crystal	system	functional	remark	work function Φ [eV]
CuCl2	sheet, +0.5% biaxial strain in its plane	DFT (r2SCAN)	doubtful	6.74
ZrSnSe3Te	sheet, strained +1.5% along both in-plane axes	PBE+SOC	doubtful	5.44
HfSnS2Se2	sheet, -2% uniaxial strain in its plane, at right angles to a shortest lattice vector	DFT (PBE)	doubtful	6.17
NaGaSSe	sheet	r2SCAN+D3(BJ)	doubtful	6.58
InGaSTe2	sheet, lattice parameters set to InSbSTe2 values	DFT (PBEsol)	doubtful	5.34
vanadium(IV) sulfide	sheet	DFT (PBE)	-	5.51
HfPtS2Te2	sheet	DFT (LDA)	doubtful	4.74
TaSnSe2S2	sheet	DFT (PBEsol)	-	5.19
NbMoS4	sheet, uniaxially strained in-plane by +3%, normal to a shortest lattice vector	PW91	-	6.11
molybdenum(IV) sulfide	sheet, lattice parameters set to VS2 values	DFT (LDA)	-	5.28
TiPtSe2Te2	sheet	DFT (r2SCAN)	doubtful	4.41
ReWTe3S	sheet	WC	-	4.57